- m-phase Hf₀.₅Zr₀.₅O₂ (P21/c) with a titanium content of 6.25% of all cations, clamped to the polar phase's (111) plane at -2% biaxial strain, in its own lowest orientation, one quasi-random Hf15Zr15Ti2O64 cell: DFT-PBEsol (remark: not checked against measurements; the monoclinic phase is strongly distorted) εr^S (static, mean) 23.2, clamped static ε⊥, with the long axis at approx. 55° and the twofold axis at approx. 55° to the film normal and the normal within its acute angle 21.7, mean high-frequency relative permittivity 5.23, lowest principal static κ at fixed strain 16.9, intermediate principal static dielectric constant at constant strain 22.7, highest principal component of the static clamped-strain permittivity 30.0
- P42/nmc-phase HfO₂ with 3.12% O-site vacancies left uncompensated, clamped to the polar phase's (001) plane at 0% biaxial strain, in its own lowest orientation, Hf32O62 cell: r²SCAN+rVV10 (remark: this method missed its lab check; functionals disagree widely) εr^S (static, mean) 82.4, static κ normal to the film at fixed strain, in-plane fourfold axis 117.6, lowest principal static κ at fixed strain 17.2, intermediate principal static dielectric constant at constant strain 102.0, highest principal component of the static clamped-strain permittivity 128.0